Calculated properties

With G0W0@ωB97X-D3(BJ)//ωB97X-D3(BJ), we obtain for gaseous CClBr2 (name: dibromochloromethyl radical) (remark: not checked against measurements) a binding energy of occupied level 7 (counted from the highest, with levels of like energy grouped) of 12.3 eV, a binding energy of occupied level 8 (counted from the highest, with levels of like energy grouped) of 13.8 eV, a binding energy of occupied level 9 (counted from the highest, with levels of like energy grouped) of 14.8 eV, a binding energy of occupied level 10 (counted from the highest, with levels of like energy grouped) of 15.5 eV, a binding energy of occupied level 11 (counted from the highest, with levels of like energy grouped) of 15.8 eV and a binding energy of occupied level 12 (counted from the highest, with levels of like energy grouped) of 19.2 eV. With G0W0@ωB97X-D3(BJ)//ωB97X-D3(BJ), we obtain for gaseous VOCl3 (name: trichlorooxovanadium) (remark: not checked against measurements) a binding energy of occupied level 7 (counted from the highest, with levels of like energy grouped) of 14.9 eV, a binding energy of occupied level 8 (counted from the highest, with levels of like energy grouped) of 14.9 eV, a binding energy of occupied level 9 (counted from the highest, with levels of like energy grouped) of 25.5 eV and a binding energy of occupied level 10 (counted from the highest, with levels of like energy grouped) of 29.4 eV. With G0W0@ωB97X-D3(BJ)//ωB97X-D3(BJ), we obtain for gaseous pyrrole a binding energy of occupied level 7 (counted from the highest, with levels of like energy grouped) of 18.2 eV, a binding energy of occupied level 8 (counted from the highest, with levels of like energy grouped) of 18.7 eV and a binding energy of occupied level 9 (counted from the highest, with levels of like energy grouped) of 19.5 eV. With G0W0@ωB97X-D3(BJ)//ωB97X-D3(BJ), we obtain for gaseous Pt(CO)2(NH3) (name: amminedicarbonylplatinum) (remark: not checked against measurements) a binding energy of occupied level 7 (counted from the highest, with levels of like energy grouped) of 15.2 eV, a binding energy of occupied level 8 (counted from the highest, with levels of like energy grouped) of 16.2 eV, a binding energy of occupied level 9 (counted from the highest, with levels of like energy grouped) of 18.1 eV, a binding energy of occupied level 10 (counted from the highest, with levels of like energy grouped) of 18.3 eV, a binding energy of occupied level 11 (counted from the highest, with levels of like energy grouped) of 18.6 eV and a binding energy of occupied level 12 (counted from the highest, with levels of like energy grouped) of 29.1 eV.